Relaxed structures from a DFT study of the reaction N-H* + Al(OMe)3 → N-Al(OMe)2* + MeOH (first ligand exchange) on β-Si3N4(0001) with 6.0 NH2 and 6.0 NH per nm²

They can include metastable forms, forms that only their symmetry keeps from distorting, and reference structures, such as a clean host or a free molecule. Many lattices were held, and may come from another functional. Learned potentials proposed many of the starting structures, and made any amorphous part.

A slab (1 Al, 3 C, 54 H, 69 N, 3 O and 45 Si atoms), relaxed in r2SCAN+rVV10 with the first 60 atoms held:
175
Lattice="13.1581 0 0 -6.5791 11.3953 0 0 0 25" pbc="T T F"
H 10.907 0.976 6
H 6.859 1.361 6
H 1.971 1.461 6
H 4.328 4.775 6
H 0.28 5.159 6
H 8.55 5.26 6
H -2.251 8.573 6
H 6.859 8.958 6
H 1.971 9.058 6
H 4.546 1.866 6.36
H -0.657 2.727 6.36
H 9.269 3.005 6.359
H -2.033 5.664 6.36
H 5.922 6.525 6.36
H 2.689 6.803 6.359
H 4.546 9.463 6.36
H -0.657 10.323 6.36
H -3.89 10.602 6.359
N 8.772 0 7.197
Si 10.487 0.212 7.197
Si 7.731 1.379 7.197
Si 1.52 2.207 7.197
N -0.203 2.392 7.197
N 4.609 2.426 7.197
N 8.752 2.779 7.197
N 2.193 3.798 7.197
Si 3.908 4.011 7.197
Si 1.152 5.177 7.197
Si 8.099 6.006 7.197
N -1.97 6.225 7.197
N 6.376 6.191 7.197
N 2.173 6.577 7.197
N -4.386 7.597 7.197
Si -2.672 7.809 7.197
Si 7.731 8.975 7.197
Si 1.52 9.804 7.197
N -0.203 9.989 7.197
N 4.609 10.023 7.197
N -4.406 10.375 7.197
N 4.386 0 8.649
N 10.985 1.02 8.649
N 1.97 1.372 8.649
N 6.783 1.406 8.649
Si 5.059 1.591 8.649
Si -1.152 2.42 8.649
Si 9.251 3.586 8.649
N -2.193 3.799 8.649
N 4.406 4.818 8.649
N 0.203 5.205 8.649
N 8.549 5.171 8.649
Si -1.52 5.389 8.649
Si 5.427 6.218 8.649
Si 2.672 7.384 8.649
N 4.386 7.597 8.649
N -2.173 8.617 8.649
N 1.97 8.969 8.649
N 6.782 9.003 8.649
Si 5.059 9.188 8.649
Si -1.152 10.017 8.649
Si -3.908 11.183 8.649
N 8.768 -0.001 10.118
Si 10.489 0.196 10.094
Si 7.739 1.385 10.087
Si 1.507 2.204 10.102
N -0.216 2.389 10.089
N 4.612 2.406 10.095
N 8.758 2.788 10.089
N 2.193 3.794 10.128
Si 3.912 3.994 10.101
Si 1.164 5.188 10.099
Si 8.081 6.008 10.098
N -1.958 6.218 10.093
N 6.356 6.188 10.097
N 2.185 6.588 10.092
N -4.384 7.595 10.124
Si -2.662 7.806 10.1
Si 7.739 8.986 10.099
Si 1.496 9.801 10.102
N -0.229 9.989 10.133
N 4.616 10.009 10.09
N -4.395 10.385 10.095
N 10.987 1.003 11.543
N 6.786 1.427 11.546
Si -1.168 2.406 11.541
Si 9.259 3.609 11.535
N 8.516 5.162 11.548
Si -1.49 5.382 11.544
N 1.96 8.98 11.544
N 6.793 9.026 11.549
N 1.948 1.368 11.557
Si 5.057 1.567 11.55
N -2.188 3.802 11.621
N 4.416 4.778 11.562
N 0.223 5.214 11.552
Si 5.404 6.196 11.557
Si 2.665 7.407 11.552
N 4.386 7.594 11.641
N -2.18 8.6 11.566
Si 5.072 9.184 11.553
Si -3.902 11.19 11.555
Si -1.129 9.989 11.66
N -2.186 11.379 11.65
Si 7.778 1.368 12.94
N -0.181 2.422 12.928
N 8.796 2.731 12.927
N -2.011 6.235 12.926
N 6.393 6.187 12.949
N 2.181 6.516 12.925
N 4.577 10.047 12.938
N -4.392 10.31 12.942
Si 10.479 0.213 12.999
Si 1.508 2.208 13.013
N 4.532 2.405 12.955
Si 3.89 4.003 13.023
Si 1.149 5.162 13.019
Si 8.086 5.986 13.007
Si -2.739 7.766 12.959
Si 7.711 8.963 13.012
Si 1.511 9.79 13.021
N 8.722 7.575 13.111
N -0.189 9.96 13.105
N 2.187 11.392 13.12
N 2.186 3.787 13.17
H 4.015 1.765 13.57
H 9.592 2.615 13.562
H -0.522 3.095 13.615
H -2.386 5.599 13.629
H 2.929 6.486 13.618
H 6.07 6.887 13.618
H 4.088 9.424 13.594
H -3.734 10.488 13.7
H 5.838 1.786 14.234
N 10.872 1.128 14.417
N 2.031 1.398 14.43
N 6.821 1.57 14.443
N 4.332 4.895 14.43
N 0.161 5.101 14.437
N 8.692 5.189 14.412
N 6.727 8.882 14.424
N 2.244 8.986 14.366
H 8.522 4.201 14.522
H 1.918 8.043 14.528
N -2.303 8.49 14.489
H 1.696 0.472 14.647
H 11.85 1.328 14.58
H 5.305 5.134 14.559
H 6.022 9.593 14.561
H -0.377 5.931 14.654
Al -0.804 9.797 14.925
H 7.183 2.368 14.958
H -3.135 8.83 14.96
H 6.942 0.598 15.082
H -1.905 7.774 15.105
H 2.089 9.539 15.204
H 10.426 0.773 15.255
H 2.135 1.961 15.261
H 3.899 4.588 15.291
H 0.674 4.805 15.258
H 8.626 5.696 15.284
H 7.188 8.627 15.286
O -2.076 11.009 15.319
O 0.517 10.878 15.763
O -0.387 8.394 15.993
H -3.956 10.395 16.008
C -2.988 10.828 16.351
H 1.181 7.203 16.603
H 3.331 0.389 16.83
C 0.606 8.09 16.918
H 6.184 0.778 17.11
H 1.332 8.903 17.068
H -2.622 10.158 17.15
C 0.257 11.287 17.09
H 7.777 0.136 17.6
H -0.246 10.501 17.665
H 0.169 7.859 17.902

A slab (1 Al, 3 C, 54 H, 69 N, 3 O and 45 Si atoms), relaxed in r2SCAN+rVV10 with the first 60 atoms held:
175
Lattice="13.1581 0 0 -6.5791 11.3953 0 0 0 25" pbc="T T F"
H 10.907 0.976 6
H 6.859 1.361 6
H 1.971 1.461 6
H 4.328 4.775 6
H 0.28 5.159 6
H 8.55 5.26 6
H -2.251 8.573 6
H 6.859 8.958 6
H 1.971 9.058 6
H 4.546 1.866 6.36
H -0.657 2.727 6.36
H 9.269 3.005 6.359
H -2.033 5.664 6.36
H 5.922 6.525 6.36
H 2.689 6.803 6.359
H 4.546 9.463 6.36
H -0.657 10.323 6.36
H -3.89 10.602 6.359
N 8.772 0 7.197
Si 10.487 0.212 7.197
Si 7.731 1.379 7.197
Si 1.52 2.207 7.197
N -0.203 2.392 7.197
N 4.609 2.426 7.197
N 8.752 2.779 7.197
N 2.193 3.798 7.197
Si 3.908 4.011 7.197
Si 1.152 5.177 7.197
Si 8.099 6.006 7.197
N -1.97 6.225 7.197
N 6.376 6.191 7.197
N 2.173 6.577 7.197
N -4.386 7.597 7.197
Si -2.672 7.809 7.197
Si 7.731 8.975 7.197
Si 1.52 9.804 7.197
N -0.203 9.989 7.197
N 4.609 10.023 7.197
N -4.406 10.375 7.197
N 4.386 0 8.649
N 10.985 1.02 8.649
N 1.97 1.372 8.649
N 6.783 1.406 8.649
Si 5.059 1.591 8.649
Si -1.152 2.42 8.649
Si 9.251 3.586 8.649
N -2.193 3.799 8.649
N 4.406 4.818 8.649
N 0.203 5.205 8.649
N 8.549 5.171 8.649
Si -1.52 5.389 8.649
Si 5.427 6.218 8.649
Si 2.672 7.384 8.649
N 4.386 7.597 8.649
N -2.173 8.617 8.649
N 1.97 8.969 8.649
N 6.782 9.003 8.649
Si 5.059 9.188 8.649
Si -1.152 10.017 8.649
Si -3.908 11.183 8.649
N 8.768 -0.001 10.117
Si 10.489 0.196 10.094
Si 7.738 1.385 10.089
Si 1.507 2.204 10.102
N -0.216 2.39 10.089
N 4.612 2.406 10.095
N 8.757 2.788 10.089
N 2.193 3.794 10.128
Si 3.912 3.994 10.101
Si 1.164 5.188 10.099
Si 8.08 6.008 10.098
N -1.959 6.218 10.092
N 6.356 6.188 10.097
N 2.184 6.588 10.092
N -4.384 7.595 10.124
Si -2.662 7.806 10.1
Si 7.738 8.986 10.099
Si 1.496 9.801 10.102
N -0.229 9.988 10.133
N 4.616 10.01 10.09
N -4.395 10.385 10.095
N 10.987 1.004 11.542
N 6.786 1.426 11.549
Si -1.169 2.407 11.54
Si 9.257 3.608 11.536
N 8.515 5.162 11.548
Si -1.492 5.382 11.543
N 1.96 8.981 11.544
N 6.792 9.025 11.549
N 1.947 1.368 11.557
Si 5.058 1.569 11.553
N -2.189 3.802 11.62
N 4.415 4.779 11.561
N 0.222 5.216 11.552
Si 5.403 6.197 11.557
Si 2.664 7.408 11.553
N 4.386 7.594 11.641
N -2.18 8.601 11.567
Si 5.071 9.184 11.553
Si -3.903 11.191 11.556
Si -1.129 9.99 11.661
N -2.187 11.379 11.653
N -0.18 2.426 12.926
N 8.797 2.73 12.928
N -2.014 6.234 12.927
N 6.392 6.187 12.949
N 2.179 6.517 12.926
N 4.578 10.049 12.938
N -4.395 10.31 12.942
Si 10.478 0.216 12.998
Si 7.772 1.371 12.951
Si 1.508 2.209 13.013
N 4.529 2.408 12.953
Si 3.889 4.004 13.023
Si 1.148 5.163 13.019
Si 8.084 5.985 13.007
Si -2.741 7.766 12.958
Si 7.709 8.963 13.013
Si 1.513 9.792 13.021
N 8.721 7.575 13.113
N -0.187 9.962 13.106
N 2.187 11.393 13.124
N 2.185 3.789 13.171
H 4.021 1.768 13.575
H 9.594 2.614 13.561
H -0.521 3.099 13.612
H -2.397 5.598 13.625
H 2.931 6.483 13.616
H 6.068 6.888 13.617
H 4.089 9.426 13.594
H -3.741 10.493 13.703
H 5.838 1.74 14.265
N 10.88 1.135 14.41
N 2.023 1.396 14.431
N 4.328 4.901 14.429
N 0.157 5.101 14.435
N 8.691 5.188 14.412
N 6.726 8.879 14.424
N 2.244 8.987 14.366
N 6.83 1.565 14.455
H 8.521 4.2 14.518
H 1.919 8.043 14.528
N -2.302 8.49 14.491
H 1.679 0.473 14.645
H 11.86 1.335 14.566
H 5.301 5.136 14.562
H -0.395 5.923 14.642
H 6.02 9.588 14.566
H 7.165 2.39 14.946
Al -0.806 9.797 14.919
H -3.134 8.833 14.96
H 6.986 0.55 15.136
H -1.911 7.771 15.106
H 2.103 9.538 15.207
H 10.437 0.792 15.254
H 2.126 1.958 15.264
H 3.885 4.607 15.288
H 0.671 4.818 15.261
H 8.615 5.693 15.285
H 7.182 8.61 15.284
O -2.068 11.015 15.318
O 0.522 10.896 15.777
O -0.386 8.417 16.007
H -3.949 10.428 16.025
C -2.972 10.844 16.359
H 1.175 7.211 16.604
H 3.369 0.408 16.845
C 0.614 8.106 16.922
H 6.164 0.774 17.126
H 1.351 8.911 17.061
C 0.232 11.281 17.11
H -2.608 10.166 17.151
H 7.74 0.112 17.648
H -0.288 10.482 17.647
H 0.186 7.885 17.912

A slab (1 Al, 3 C, 54 H, 69 N, 3 O and 45 Si atoms), relaxed in r2SCAN+rVV10 with the first 60 atoms held:
175
Lattice="13.1581 0 0 -6.5791 11.3953 0 0 0 25" pbc="T T F"
H 10.907 0.976 6
H 6.859 1.361 6
H 1.971 1.461 6
H 4.328 4.775 6
H 0.28 5.159 6
H 8.55 5.26 6
H -2.251 8.573 6
H 6.859 8.958 6
H 1.971 9.058 6
H 4.546 1.866 6.36
H -0.657 2.727 6.36
H 9.269 3.005 6.359
H -2.033 5.664 6.36
H 5.922 6.525 6.36
H 2.689 6.803 6.359
H 4.546 9.463 6.36
H -0.657 10.323 6.36
H -3.89 10.602 6.359
N 8.772 0 7.197
Si 10.487 0.212 7.197
Si 7.731 1.379 7.197
Si 1.52 2.207 7.197
N -0.203 2.392 7.197
N 4.609 2.426 7.197
N 8.752 2.779 7.197
N 2.193 3.798 7.197
Si 3.908 4.011 7.197
Si 1.152 5.177 7.197
Si 8.099 6.006 7.197
N -1.97 6.225 7.197
N 6.376 6.191 7.197
N 2.173 6.577 7.197
N -4.386 7.597 7.197
Si -2.672 7.809 7.197
Si 7.731 8.975 7.197
Si 1.52 9.804 7.197
N -0.203 9.989 7.197
N 4.609 10.023 7.197
N -4.406 10.375 7.197
N 4.386 0 8.649
N 10.985 1.02 8.649
N 1.97 1.372 8.649
N 6.783 1.406 8.649
Si 5.059 1.591 8.649
Si -1.152 2.42 8.649
Si 9.251 3.586 8.649
N -2.193 3.799 8.649
N 4.406 4.818 8.649
N 0.203 5.205 8.649
N 8.549 5.171 8.649
Si -1.52 5.389 8.649
Si 5.427 6.218 8.649
Si 2.672 7.384 8.649
N 4.386 7.597 8.649
N -2.173 8.617 8.649
N 1.97 8.969 8.649
N 6.782 9.003 8.649
Si 5.059 9.188 8.649
Si -1.152 10.017 8.649
Si -3.908 11.183 8.649
Si 10.488 0.198 10.095
Si 7.74 1.387 10.097
Si 1.505 2.204 10.103
N -0.217 2.387 10.09
N 4.614 2.408 10.094
N 8.761 2.787 10.086
N 2.191 3.793 10.125
Si 3.909 3.994 10.099
Si 1.161 5.186 10.101
Si 8.079 6.008 10.099
N -1.957 6.216 10.093
N 6.355 6.194 10.096
N 2.177 6.591 10.091
N -4.381 7.599 10.126
Si -2.662 7.796 10.096
Si 7.738 8.987 10.1
Si 1.498 9.803 10.102
N -0.232 9.986 10.133
N 4.61 10.008 10.09
N -4.386 10.383 10.1
N 2.188 11.389 10.115
N 10.982 1.005 11.541
N 6.8 1.418 11.547
Si -1.168 2.402 11.545
Si 9.255 3.606 11.537
N 8.519 5.167 11.543
Si -1.493 5.373 11.544
N 6.789 9.021 11.547
N 1.949 1.369 11.557
Si 5.082 1.592 11.557
N -2.188 3.797 11.618
N 4.395 4.797 11.551
N 0.22 5.212 11.552
Si 5.394 6.204 11.551
Si 2.655 7.397 11.557
N 4.374 7.604 11.641
N -2.162 8.585 11.577
N 1.909 8.964 11.56
Si 5.068 9.19 11.555
Si -1.17 9.991 11.612
Si -3.906 11.198 11.561
N -2.181 11.391 11.671
N -0.174 2.406 12.93
N 4.547 2.449 12.929
N 8.773 2.752 12.919
N -2.016 6.226 12.925
N 6.384 6.185 12.938
N 2.177 6.502 12.928
N 4.569 10.064 12.931
N -4.394 10.297 12.934
Si 10.467 0.235 13.007
Si 7.739 1.41 13.016
Si 1.518 2.202 13.021
Si 3.882 4.018 13.017
Si 1.135 5.153 13.026
Si 8.074 5.969 13.011
Si -2.749 7.749 12.966
Si 7.704 8.953 13.013
Si 1.582 9.807 13.036
N 8.756 0.014 13.117
N 8.716 7.565 13.113
N -0.209 10.025 13.143
N 2.18 3.785 13.173
H -0.341 11.013 13.448
H 4.184 1.805 13.632
H 9.512 2.718 13.621
H -0.534 3.053 13.631
H -2.357 5.584 13.64
H 2.941 6.445 13.604
H 6.047 6.855 13.631
H 4.13 9.44 13.616
H -3.81 10.534 13.732
N 10.865 1.134 14.422
N 2.038 1.377 14.438
N 6.789 1.375 14.407
N 4.309 4.915 14.428
N 0.149 5.098 14.441
N 8.648 5.176 14.43
H 1.966 7.982 14.44
N 6.728 8.889 14.427
N 2.239 8.953 14.362
N -2.304 8.446 14.513
H 11.838 1.306 14.631
H 6.003 1.979 14.573
H 8.343 4.226 14.599
H 5.29 5.093 14.594
H 6.036 9.609 14.583
H 1.614 0.499 14.697
H -0.322 5.954 14.719
H -3.12 8.894 14.919
H 6.971 0.667 15.121
H -2.083 7.655 15.126
H 10.343 0.865 15.247
H 0.645 4.722 15.24
H 2.016 9.453 15.225
Al -0.765 9.563 15.183
H 2.193 1.954 15.253
H 3.84 4.621 15.275
H 8.597 5.731 15.275
H 7.172 8.589 15.283
O -1.977 10.799 15.625
O 0.617 10.497 15.912
O -0.371 7.999 15.967
H -3.916 10.187 16.141
H 1.299 6.864 16.402
C -3.006 10.692 16.545
C 0.659 7.645 16.845
H 3.233 0.291 16.871
H 1.31 8.49 17.102
H 6.401 0.5 17.239
C 0.43 10.978 17.222
H -2.726 10.132 17.454
H 1.404 11.202 17.679
H 0.247 7.24 17.78
H -0.077 10.246 17.871

A slab (1 Al, 3 C, 54 H, 69 N, 3 O and 45 Si atoms), relaxed in r2SCAN+rVV10 with the first 60 atoms held:
175
Lattice="13.1581 0 0 -6.5791 11.3953 0 0 0 25" pbc="T T F"
H 10.907 0.976 6
H 6.859 1.361 6
H 1.971 1.461 6
H 4.328 4.775 6
H 0.28 5.159 6
H 8.55 5.26 6
H -2.251 8.573 6
H 6.859 8.958 6
H 1.971 9.058 6
H 4.546 1.866 6.36
H -0.657 2.727 6.36
H 9.269 3.005 6.359
H -2.033 5.664 6.36
H 5.922 6.525 6.36
H 2.689 6.803 6.359
H 4.546 9.463 6.36
H -0.657 10.323 6.36
H -3.89 10.602 6.359
N 8.772 0 7.197
Si 10.487 0.212 7.197
Si 7.731 1.379 7.197
Si 1.52 2.207 7.197
N -0.203 2.392 7.197
N 4.609 2.426 7.197
N 8.752 2.779 7.197
N 2.193 3.798 7.197
Si 3.908 4.011 7.197
Si 1.152 5.177 7.197
Si 8.099 6.006 7.197
N -1.97 6.225 7.197
N 6.376 6.191 7.197
N 2.173 6.577 7.197
N -4.386 7.597 7.197
Si -2.672 7.809 7.197
Si 7.731 8.975 7.197
Si 1.52 9.804 7.197
N -0.203 9.989 7.197
N 4.609 10.023 7.197
N -4.406 10.375 7.197
N 4.386 0 8.649
N 10.985 1.02 8.649
N 1.97 1.372 8.649
N 6.783 1.406 8.649
Si 5.059 1.591 8.649
Si -1.152 2.42 8.649
Si 9.251 3.586 8.649
N -2.193 3.799 8.649
N 4.406 4.818 8.649
N 0.203 5.205 8.649
N 8.549 5.171 8.649
Si -1.52 5.389 8.649
Si 5.427 6.218 8.649
Si 2.672 7.384 8.649
N 4.386 7.597 8.649
N -2.173 8.617 8.649
N 1.97 8.969 8.649
N 6.782 9.003 8.649
Si 5.059 9.188 8.649
Si -1.152 10.017 8.649
Si -3.908 11.183 8.649
N 8.769 0.001 10.116
Si 10.489 0.207 10.1
Si 7.738 1.394 10.102
Si 1.506 2.207 10.102
N -0.218 2.393 10.095
N 4.617 2.41 10.097
N 8.76 2.794 10.094
N 2.193 3.798 10.129
Si 3.913 3.995 10.1
Si 1.158 5.186 10.102
Si 8.088 6.007 10.1
N -1.96 6.214 10.094
N 6.362 6.188 10.093
N 2.182 6.587 10.092
N -4.385 7.597 10.124
Si -2.665 7.798 10.104
Si 7.741 8.986 10.101
Si 1.506 9.809 10.088
N -0.219 9.984 10.099
N 4.612 10.011 10.099
N -4.4 10.392 10.096
N 10.974 1.019 11.546
Si 2.676 7.394 11.545
N 1.973 8.974 11.536
N 1.956 1.38 11.558
N 6.798 1.419 11.556
Si 5.082 1.585 11.561
Si -1.164 2.411 11.557
Si 9.249 3.604 11.557
N -2.19 3.805 11.648
N 4.406 4.8 11.554
N 0.218 5.225 11.558
N 8.532 5.177 11.553
Si -1.503 5.391 11.558
Si 5.419 6.198 11.55
N 4.392 7.59 11.643
N -2.176 8.6 11.558
N 6.798 9.004 11.558
Si 5.078 9.181 11.551
Si -1.163 9.997 11.565
Si -3.909 11.203 11.557
N -2.188 11.392 11.656
N -0.16 2.408 12.941
N 4.579 2.456 12.943
N 8.748 2.738 12.938
N 6.423 6.206 12.934
N -2.006 6.26 12.94
N 2.183 6.532 12.947
N -0.147 9.968 12.944
N 4.58 10.064 12.927
N -4.412 10.334 12.942
Si 10.489 0.241 13.021
Si 7.722 1.374 13.026
Si 1.537 2.211 13.022
Si 3.9 4.018 13.017
Si 1.141 5.164 13.022
Si 8.121 6.001 13.019
Si -2.678 7.829 13.033
Si 7.739 8.96 13.012
Si 1.542 9.849 12.955
N 8.783 0.01 13.119
N 2.193 3.804 13.176
N 8.767 7.591 13.166
H 4.187 1.824 13.642
H 9.492 2.7 13.636
H -0.513 3.06 13.641
H -2.403 5.626 13.634
H 2.975 6.411 13.585
H -3.642 10.267 13.613
H 6.027 6.807 13.652
H -0.505 10.559 13.696
H 4.932 9.631 13.775
H 1.716 7.991 14.309
N 2.115 1.393 14.428
N 4.329 4.936 14.423
N 0.151 5.108 14.433
N 8.675 5.184 14.43
N -2.306 8.729 14.443
H 3.056 8.884 14.403
N 2.036 8.962 14.434
N 10.875 1.083 14.46
N 6.775 1.265 14.451
N 6.76 8.971 14.461
H 1.844 0.43 14.567
H 8.376 4.234 14.6
H 5.316 5.069 14.601
H -0.506 5.865 14.574
H 11.832 1.304 14.689
H 6.121 2.003 14.666
H -1.367 8.928 14.78
H 6.548 9.887 14.842
H 7.144 8.401 15.205
H -2.907 8.513 15.229
H 10.325 0.756 15.253
H 7.299 0.958 15.267
H 2.068 1.925 15.287
H 3.851 4.643 15.266
H 0.655 4.905 15.287
H 8.716 5.729 15.28
O -0.137 9.663 16.116
Al 1.588 9.626 16.209
H -1.745 10.95 16.153
O 2.292 11.199 16.432
H 2.454 6.579 16.458
C -1.004 10.506 16.832
C 2.046 7.117 17.333
O 2.32 8.487 17.275
H -0.471 11.333 17.324
H 0.965 6.904 17.375
H 9.971 1.203 17.468
C 9.438 0.259 17.642
H -1.543 9.947 17.61
H 3.569 10.929 18.059
H 2.504 6.677 18.227
H 8.671 0.452 18.406

A slab (1 Al, 3 C, 54 H, 69 N, 3 O and 45 Si atoms), relaxed in r2SCAN+rVV10 with the first 60 atoms held:
175
Lattice="13.1581 0 0 -6.5791 11.3953 0 0 0 25" pbc="T T F"
H 10.907 0.976 6
H 6.859 1.361 6
H 1.971 1.461 6
H 4.328 4.775 6
H 0.28 5.159 6
H 8.55 5.26 6
H -2.251 8.573 6
H 6.859 8.958 6
H 1.971 9.058 6
H 4.546 1.866 6.36
H -0.657 2.727 6.36
H 9.269 3.005 6.359
H -2.033 5.664 6.36
H 5.922 6.525 6.36
H 2.689 6.803 6.359
H 4.546 9.463 6.36
H -0.657 10.323 6.36
H -3.89 10.602 6.359
N 8.772 0 7.197
Si 10.487 0.212 7.197
Si 7.731 1.379 7.197
Si 1.52 2.207 7.197
N -0.203 2.392 7.197
N 4.609 2.426 7.197
N 8.752 2.779 7.197
N 2.193 3.798 7.197
Si 3.908 4.011 7.197
Si 1.152 5.177 7.197
Si 8.099 6.006 7.197
N -1.97 6.225 7.197
N 6.376 6.191 7.197
N 2.173 6.577 7.197
N -4.386 7.597 7.197
Si -2.672 7.809 7.197
Si 7.731 8.975 7.197
Si 1.52 9.804 7.197
N -0.203 9.989 7.197
N 4.609 10.023 7.197
N -4.406 10.375 7.197
N 4.386 0 8.649
N 10.985 1.02 8.649
N 1.97 1.372 8.649
N 6.783 1.406 8.649
Si 5.059 1.591 8.649
Si -1.152 2.42 8.649
Si 9.251 3.586 8.649
N -2.193 3.799 8.649
N 4.406 4.818 8.649
N 0.203 5.205 8.649
N 8.549 5.171 8.649
Si -1.52 5.389 8.649
Si 5.427 6.218 8.649
Si 2.672 7.384 8.649
N 4.386 7.597 8.649
N -2.173 8.617 8.649
N 1.97 8.969 8.649
N 6.782 9.003 8.649
Si 5.059 9.188 8.649
Si -1.152 10.017 8.649
Si -3.908 11.183 8.649
Si 10.488 0.198 10.088
Si 7.734 1.383 10.103
Si 1.51 2.209 10.101
N -0.216 2.394 10.09
N 4.618 2.412 10.096
N 8.761 2.787 10.099
N 2.195 3.798 10.128
Si 3.916 3.997 10.102
Si 1.164 5.191 10.1
Si 8.085 6.008 10.102
N -1.961 6.215 10.092
N 6.359 6.187 10.097
N 2.184 6.593 10.097
N -4.387 7.596 10.126
Si -2.667 7.8 10.101
Si 7.738 8.986 10.103
Si 1.503 9.801 10.107
N -0.221 9.988 10.093
N 4.622 10.012 10.099
N -4.403 10.39 10.094
N 2.193 11.392 10.121
N 10.98 1.019 11.535
Si -1.163 2.421 11.541
Si -1.499 5.393 11.549
N 4.377 0 11.644
N 1.943 1.374 11.557
N 6.792 1.396 11.554
Si 5.076 1.582 11.558
Si 9.248 3.605 11.552
N -2.19 3.808 11.64
N 4.409 4.799 11.558
N 0.219 5.214 11.553
N 8.541 5.183 11.559
Si 5.411 6.205 11.557
Si 2.663 7.41 11.562
N -2.173 8.6 11.553
N 1.948 8.978 11.562
N 6.799 9.005 11.558
Si 5.083 9.184 11.56
Si -1.167 10.008 11.554
Si -3.918 11.196 11.557
N 4.386 7.601 11.657
N -0.168 2.434 12.941
N 4.57 2.45 12.942
N 8.74 2.726 12.925
N 6.417 6.205 12.94
N -2.01 6.258 12.933
N 2.176 6.521 12.937
N -0.168 10.009 12.93
N 4.603 10.082 12.937
N -4.418 10.326 12.94
Si 10.44 0.21 12.956
Si 7.709 1.361 13.031
Si 1.537 2.203 13.023
Si 3.896 4.019 13.022
Si 1.151 5.162 13.013
Si 8.111 6.018 13.015
Si -2.676 7.832 13.022
Si 7.72 8.959 13.03
Si 1.519 9.793 13.05
N 2.186 11.393 13.145
N 2.19 3.792 13.177
N -4.379 7.597 13.175
H 4.175 1.817 13.639
H -0.452 3.191 13.571
H -2.339 5.615 13.648
H 2.93 6.476 13.625
H 6.084 6.896 13.616
H -3.671 10.304 13.636
H 4.346 9.487 13.722
H -0.522 10.632 13.655
H 8.973 3.22 13.78
H 11.99 1.351 14.209
N 11.013 1.081 14.412
N 2.069 1.372 14.436
H 10.506 1.969 14.434
N 4.32 4.928 14.429
N 0.14 5.079 14.417
N -2.239 8.717 14.433
N 6.743 8.841 14.442
N 6.779 1.304 14.468
N 8.599 5.169 14.46
N 1.925 9.013 14.501
H 1.737 0.427 14.574
H 6.099 2.029 14.643
H 5.294 5.16 14.565
H -0.469 5.869 14.588
H 1.796 8.017 14.585
H -1.263 8.909 14.616
H 6.085 9.552 14.734
H 7.941 4.49 14.829
H 2.652 9.378 15.111
H 8.871 5.789 15.213
H 7.228 8.461 15.245
H 7.352 1.099 15.284
H 1.973 1.908 15.29
H 3.89 4.608 15.287
H 0.638 4.825 15.262
H -2.741 8.484 15.278
O 4.293 10.01 15.977
Al 10.81 0.338 16.184
H -0.436 2.714 16.305
H 4.813 8.078 16.446
O 9.255 0.985 16.593
C 4.582 9.028 16.946
O 12.182 0.857 17.088
C -0.525 2.168 17.262
H 3.727 8.857 17.614
H 5.445 9.311 17.564
H 1.619 10.907 17.616
C 8.476 0.575 17.689
H 7.544 1.155 17.726
H 0.47 2.165 17.729
H -1.191 2.758 17.91
H 8.992 0.726 18.649
